First-principles data

1. AsCs₅P₄Se₁₂ [P4₂/m, No. 84]: r²SCAN+rVV10 splitting of the top two valence bands 0.05 eV